First-principles data

In₅As₁₁O₂₄ (C2) | r2SCAN+rVV10 | formation energy from the elements: -1.46 eV per atom